First-principles data

With HSE06 on r²SCAN geometries, we obtain for an In atom (with a share of the trapped electrons; neighbours O at 2.15, 2.20, 2.20 and 2.24 Å; nearest metal Zn at 2.83 Å; 1.75 Å from the defect) at an O vacancy (charge 0; the missing O was bonded to 1 In and 2 Zn; nearest metals Zn at 1.4 Å, In at 1.7 Å, Zn at 1.8 Å, In at 3.2 Å and Zn at 3.5 Å) in a-InGaZnO$_4$ (cooling rate 270 K/ps) (remark: such values missed their lab check, which had only other elements; a learned potential made the glass; the structure isn't a minimum in HSE06) a ¹¹⁵In quadrupolar coupling constant C_Q of 170 MHz and an electric-field-gradient (EFG) asymmetry η of 0.56.